aluminum nitride AlN, C incorporated on the N sublattice complexed with a missing N atom (C$_\text{N}$–V$_\text{N}$), charge +1, spin 1/2, about Cs symmetry, nucleus: Al with 3 N at 1.83 to 1.85 Å, with the most spin, mean of 2 alike
functional: r²SCAN on HSE06 geometries
²⁷Al quadrupolar coupling constant: 21.8 MHz
site spin magnetisation (Voronoi-cell integration): 0.195 electrons

α-Al2O3 (space group R-3c), Hf on Al's site, charge 0, spin 1/2, about C3 symmetry, nucleus: Al with 6 O at 1.86 to 2.00 Å, 2.78 Å from the atom with the most spin
functional: DD-PBE0 on HSE06 geometries
²⁷Al quadrupolar coupling constant: 2.32 MHz
site spin magnetisation (Voronoi-cell integration): 0.009 electrons